compound  symmetry  case  expt.  method  remark  result
ordered In0.75Ga0.25S  P3m1  -  -  PET-OMat-S+D3(BJ) (machine-learned potential)  -  Voigt–Reuss–Hill shear modulus 15.68 GPa; Hill-averaged Young's modulus 40.06 GPa; c11 77.24 GPa; c12 26.54 GPa; c13 13.35 GPa; c33 34.76 GPa
TaPb2AlO6  Fm-3m  on the lattice of ScPb2TaO6  -  DFT (r2SCAN)  -  computed Eg^dir 3.194 eV
VMoTe4  -  two-dimensional structure  -  DFT (PBE)  doubtful  a-axis length 3.557 Å; b 6.176 Å; mean nearest-neighbour distance 2.706 Å; thickness t measured between outermost atomic centres 3.682 Å
TaAlS2Se2  Pm  -  -  PBE+D3(BJ)  -  heat of formation -0.87 eV atom⁻¹
stannous fluoride  Fm-3m  on the lattice of PbF2  -  DFT (LDA)  -  mean nearest-neighbour distance 2.514 Å; mean Sn-site bond distance (CN = 8) 2.514 Å
CuAu-ordered GaAs0.5Sb0.5  P-4m2  +0.5% uniaxial strain along [001]  unstrained GaAs0.5Sb0.5 (alloy, F-43m): band gap = 0.81 eV  DFT (PBEsol)  -  computed VBM–CBM gap 0.00 eV
RuMoN2  R-3m  at 8 GPa  -  DFT (r2SCAN)  -  a-axis length 3.165 Å; unit-cell edge length c 13.37 Å; density 9.668 g/cc; mean nearest-neighbour distance 2.132 Å; distance from ruthenium to the closest atom in its first coordination shell 2.123 Å; maximum first-shell Ru–neighbour separation r_max 2.123 Å
Ag3Ni  P4/mmm  -1% uniaxial strain along [110]  -  LAK  doubtful  near-Fermi-level density of states (DOS, window half-width ≈ 0.2 eV) 0.490 states/eV per atom
potassium hexafluoroantimonate  P4_2/mcm  -  -  DFT (PBEsol)  -  computed VBM–CBM gap 5.03 eV
CSi3O8  C2/m  -  -  HSE06@PBE  -  computed VBM–CBM gap 5.22 eV
MgGePAs  R3m  -  -  PET-OMAD-S (machine-learned potential)  -  c11 54.46 GPa; c12 54.88 GPa; c13 41.15 GPa; c33 100.4 GPa; c44 20.27 GPa
Na2NI  P-6m2  -  -  rev-vdW-DF2  doubtful: it includes the strain energy of another functional's geometry  heat of formation -0.68 eV atom⁻¹
FeMn2O3  P2/m  -1.5% biaxial strain in the (001) plane  -  DFT (PBE)  -  near-Fermi-level density of states (DOS, window half-width ≈ 0.4 eV) 0.681 states/eV per atom; spin polarisation near the Fermi level -20.69 %; largest local spin magnetic moment μ_spin 4.349 Bohr magnetons; strain energy Es 3.400 meV/atom; mean in-plane stress (negative in compression) -3.028 GPa
vacancy-ordered double perovskite Cs2PdBr6  Fm-3m  -  -  WC  doubtful  directionally averaged hole effective mass (harmonic mean) 1.207 mₑ
cadmoselite (cadmium selenide)  -  -2.4% biaxial strain in the (0001) plane  -  bond-order (force field)  -  strain energy Es 10.74 meV/atom; mean in-plane stress (negative in compression) -2.720 GPa
ordered ZrGe0.5Sn0.5  P3m1  -  -  DFT (PBEsol)  -  near-Fermi-level density of states (DOS, window half-width ≈ 0.2 eV) 0.750 states/eV per atom